Computed values

Crystal & Case & Method & Remark & Energy of segregation from the center of the slab (negative if exothermic) [eV per N] \\
\hline
unsupported (001) nanosheet comprising 6 cationic layers of orthorhombic Pca21-HfO2 & polar axis c, 1×2 cell, with 2 × (OH⁻ added on the positive face and H⁺ added on the negative face), doped with 1 N for O and 1 F for O per 52 Å² cell, dopants in the outermost cation layer at the polarization's negative face & PBEsol on r²SCAN+rVV10 geometries & the same calculation in r2SCAN+rVV10 missed its lab check & -1.612 \\
a free-standing (-111) film of 6 cation layers cut from monoclinic (P21/c) ZrO2 & bare, doped with 2 N for O and 1 O vacancy per 44 Å² cell, dopants in the second cation layer & r²SCAN+rVV10 & this method missed its lab check & -0.150 \\